## Al₆AuCuHf₄ in C2/m, +1% biaxial strain in the (001) plane
GGA-PBEsol results
largest Al–ligand distance in the first coordination shell: 3.121 Å
ε_zz (z normal to the (001) plane): -0.562 %

## AlB₃N₄ in Imm2, at 4.5 GPa
PBE+D3(BJ) results
largest Al–ligand distance in the first coordination shell: 1.691 Å
(V − V_0)/V_0: -9.162 %

## AlAs₃Ba₃ in Cmce, +3% biaxial strain in the (001) plane
GGA-PBEsol results
largest Al–ligand distance in the first coordination shell: 2.537 Å
ε_zz (z normal to the (001) plane): -1.533 %

## RuCuAl4 in P21/m, -1.5% uniaxial strain along [001]
GGA-PBEsol results
largest Al–ligand distance in the first coordination shell: 3.087 Å

## AlLu₄NbO₁₀ in Cc, +4.5% biaxial strain in the (001) plane
GGA-PBE results
largest Al–ligand distance in the first coordination shell: 1.832 Å
ε_zz (z normal to the (001) plane): -2.099 %

## Al₂Ba₃Sn₂ in Immm, +1.6% biaxial strain in the (001) plane
r²SCAN results
largest Al–ligand distance in the first coordination shell: 2.791 Å
ε_zz (z normal to the (001) plane): -0.905 %

## AlB₂Fe₂ MAB phase, -0.5% biaxial strain in the (100) plane
GGA-PBE results
largest Al–ligand distance in the first coordination shell: 2.263 Å
ε_zz (z normal to the (100) plane): 0.314 %

## Al3PAs2 in Imm2, -1% uniaxial strain along [010]
GGA-PBEsol results
largest Al–ligand distance in the first coordination shell: 2.448 Å
average Poisson strain: 0.258 %